Task: estimate the DFT-PBE result for NiAs-type IrSn.
Answer: mean density of states in a window of roughly ±0.2 eV centred on E$_{F}$ 0.405 states/eV per atom and avg. Fermi velocity v$_{F}$ 7.739 10⁵ m/s

Task: estimate the DFT-PBEsol result for B2 AgMg in Pm$\bar{3}$m (+0.8% biaxial strain in the (110) plane).
Answer: mean density of states in a window of roughly ±0.2 eV centred on E$_{F}$ 0.281 states/eV per atom, avg. Fermi velocity v$_{F}$ 12.69 10⁵ m/s, directionally averaged bare plasma frequency 8.484 eV, ρ$_{0λ}$ averaged over transport directions 9.148 10⁻¹⁶ Ω m² and half-trace of the in-plane stress tensor (compression negative) 1.124 GPa

Q: What does DFT-r2SCAN give for AuY in Pm$\bar{3}$m (on the lattice of ScAu)?
A: The mean density of states in a window of roughly ±0.2 eV centred on E$_{F}$ is 0.543 states/eV per atom and the avg. Fermi velocity v$_{F}$ is 6.917 10⁵ m/s.

Q: What does vdW-DF-cx give for Hf2NbCN2 in P3m1 (on the lattice of Hf2ZrCN2)?
A: The mean density of states in a window of roughly ±0.2 eV centred on E$_{F}$ is 0.301 states/eV per atom.

Q: What does MS2 give for ordered Zr$_{0.25}$Hf$_{0.75}$C in Pmmm (on the lattice of ZrTa3C4)?
A: The mean density of states in a window of roughly ±0.2 eV centred on E$_{F}$ is 0.129 states/eV per atom.

Task: estimate the DFT-PBEsol result for L12 Al$_{3}$Sc in Pm$\bar{3}$m (+2.4% biaxial strain in the (111) plane, other dimensions held).
Answer: mean density of states in a window of roughly ±0.2 eV centred on E$_{F}$ 0.355 states/eV per atom, avg. Fermi velocity v$_{F}$ 6.644 10⁵ m/s, directionally averaged bare plasma frequency 5.644 eV, bare in-plane plasma frequency ω$_{p}$,ab 5.639 eV, c-axis Drude plasma frequency 5.654 eV and ρ$_{0λ}$ averaged over transport directions 13.06 10⁻¹⁶ Ω m²

Q: What does TPSS give for L12 AgPt$_{3}$ in Pm$\bar{3}$m?
A: The mean density of states in a window of roughly ±0.2 eV centred on E$_{F}$ is 0.896 states/eV per atom and the avg. Fermi velocity v$_{F}$ is 3.968 10⁵ m/s.

Q: What does DFT-PBE give for C$_{2}$TiW in P$\bar{6}$m2?
A: The mean density of states in a window of roughly ±0.2 eV centred on E$_{F}$ is 0.502 states/eV per atom.

Q: What does DFT-PBEsol give for C$_{2}$HfTiW in R3m (on the lattice of HfVWC2)?
A: The mean density of states in a window of roughly ±0.2 eV centred on E$_{F}$ is 0.356 states/eV per atom.

Q: What does WC give for MoTa in P4/nmm?
A: The mean density of states in a window of roughly ±0.2 eV centred on E$_{F}$ is 0.598 states/eV per atom and the avg. Fermi velocity v$_{F}$ is 7.170 10⁵ m/s.

Q: What does DFT-r2SCAN give for AlB2-type B$_{2}$Zr?
A: The mean density of states in a window of roughly ±0.2 eV centred on E$_{F}$ is 0.095 states/eV per atom, the directionally averaged bare plasma frequency is 4.512 eV, the bare in-plane plasma frequency ω$_{p}$,ab is 4.577 eV, the c-axis Drude plasma frequency is 4.379 eV, the ρ$_{0λ}$ averaged over transport directions is 23.08 10⁻¹⁶ Ω m² and the ρλ figure of merit for basal-plane transport is 22.42 10⁻¹⁶ Ω m².

Q: What does DFT-PBEsol give for shandite-type Ni3Sn2S2 in R-3m (-1.2% uniaxial strain along [0001])?
A: The mean density of states in a window of roughly ±0.2 eV centred on E$_{F}$ is 0.489 states/eV per atom, the energy relative to the unstrained structure is 1.052 meV atom⁻¹ and the σ$_{uniaxial}$ (tensile > 0) is -1.875 GPa.

Task: estimate the DFT-PBE result for tetragonal C$_{2}$Y (-2% uniaxial strain along [001]).
Answer: mean density of states in a window of roughly ±0.2 eV centred on E$_{F}$ 0.243 states/eV per atom, avg. Fermi velocity v$_{F}$ 9.806 10⁵ m/s, energy relative to the unstrained structure 8.744 meV atom⁻¹ and σ$_{uniaxial}$ (tensile > 0) -10.63 GPa

Q: What does DFT-PBEsol give for F$_{2}$Hf in I4/mmm?
A: The mean density of states in a window of roughly ±0.2 eV centred on E$_{F}$ is 0.543 states/eV per atom, the avg. Fermi velocity v$_{F}$ is 3.739 10⁵ m/s, the directionally averaged bare plasma frequency is 4.431 eV, the bare in-plane plasma frequency ω$_{p}$,ab is 3.056 eV, the c-axis Drude plasma frequency is 6.341 eV and the ρ$_{0λ}$ averaged over transport directions is 10.79 10⁻¹⁶ Ω m².

Task: estimate the DFT-PBEsol result for CsCl-type RuSc (+1% biaxial strain in the (001) plane, other dimensions held).
Answer: mean density of states in a window of roughly ±0.2 eV centred on E$_{F}$ 0.926 states/eV per atom, avg. Fermi velocity v$_{F}$ 5.193 10⁵ m/s, directionally averaged bare plasma frequency 7.373 eV, bare in-plane plasma frequency ω$_{p}$,ab 7.346 eV, c-axis Drude plasma frequency 7.427 eV and ρ$_{0λ}$ averaged over transport directions 6.409 10⁻¹⁶ Ω m²

Task: estimate the DFT-r2SCAN result for ILa in P6$_{3}$/mmc.
Answer: mean density of states in a window of roughly ±0.2 eV centred on E$_{F}$ 0.481 states/eV per atom and avg. Fermi velocity v$_{F}$ 3.752 10⁵ m/s

Task: estimate the DFT-PBE result for Cu$_{3}$Ni in Pm$\bar{3}$m (on the lattice of PtCu3) (remark: doubtful).
Answer: mean density of states in a window of roughly ±0.2 eV centred on E$_{F}$ 0.621 states/eV per atom and avg. Fermi velocity v$_{F}$ 3.755 10⁵ m/s

Task: estimate the DFT-r2SCAN result for ordered W$_{0.5}$Mo$_{0.5}$N in P$\bar{6}$m2.
Answer: mean density of states in a window of roughly ±0.2 eV centred on E$_{F}$ 0.420 states/eV per atom

Q: What does DFT-r2SCAN give for AuIn$_{2}$ in Fm$\bar{3}$m?
A: The mean density of states in a window of roughly ±0.2 eV centred on E$_{F}$ is 0.329 states/eV per atom, the avg. Fermi velocity v$_{F}$ is 12.17 10⁵ m/s, the directionally averaged bare plasma frequency is 7.545 eV and the ρ$_{0λ}$ averaged over transport directions is 11.12 10⁻¹⁶ Ω m².

Task: estimate the WC result for Heusler LuPd$_{2}$Sn.
Answer: mean density of states in a window of roughly ±0.2 eV centred on E$_{F}$ 0.439 states/eV per atom and avg. Fermi velocity v$_{F}$ 5.724 10⁵ m/s

Q: What does DFT (LDA) give for TiAl3-type Ga$_{3}$Nb (-0.75% biaxial strain in the (001) plane)?
A: The mean density of states in a window of roughly ±0.2 eV centred on E$_{F}$ is 0.158 states/eV per atom, the avg. Fermi velocity v$_{F}$ is 3.725 10⁵ m/s, the energy relative to the unstrained structure is 2.015 meV atom⁻¹ and the half-trace of the in-plane stress tensor (compression negative) is -2.868 GPa.

Task: estimate the WC result for NWZr in P3m1.
Answer: mean density of states in a window of roughly ±0.2 eV centred on E$_{F}$ 0.318 states/eV per atom and avg. Fermi velocity v$_{F}$ 6.232 10⁵ m/s

Measurements on K (Im-3m) find a plasma energy of 3.9 eV.
Task: estimate the DFT-r2SCAN result for K in Im$\bar{3}$m.
Answer: mean density of states in a window of roughly ±0.2 eV centred on E$_{F}$ 0.703 states/eV per atom, avg. Fermi velocity v$_{F}$ 8.987 10⁵ m/s, directionally averaged bare plasma frequency 4.250 eV and ρ$_{0λ}$ averaged over transport directions 22.84 10⁻¹⁶ Ω m²

Q: What does DFT-PBE give for anti-CdCl2-type CY$_{2}$?
A: The mean density of states in a window of roughly ±0.2 eV centred on E$_{F}$ is 0.921 states/eV per atom and the avg. Fermi velocity v$_{F}$ is 2.186 10⁵ m/s.